Simulation summary

Crystal  Space group  System  Theory  Remark  ΔEf [eV per atom]
O8 Si2 Sn1 Ti1  P3, No. 143  P3 atomic arrangement with 50% mixed pairs  r2SCAN  doubtful: it includes the strain energy of another functional's geometry  -2.66
Cr1 O5 Sc2  Cmc2_1, No. 36  -  PBE+U  -  -3.19